First-principles data

Q: What does r2SCAN give for tetragonal Th2Au (No. 140)?
A: The reflectance at a wavelength of 450 nm is 71 %, the reflectance at a wavelength of 550 nm is 75 %, the reflectance at a wavelength of 633 nm is 74 % and the reflectance at a wavelength of 650 nm is 74 %.